DFT results

Within DFT-PBEsol, BeO2 [Pa-3] is found to have a lowest zone-center optical phonon frequency (negative if imaginary) of 368.0 cm^-1, a mean electronic dielectric constant ε_∞ of 3.808, a polarization-averaged long-wavelength refractive index of 1.951 and a birefringence (n_e − n_o) of 0.000.

CdO3Sr2 [Immm, #71] was studied in DFT (r2SCAN), where its lowest zone-center optical phonon frequency (negative if imaginary) equals 73.57 cm^-1.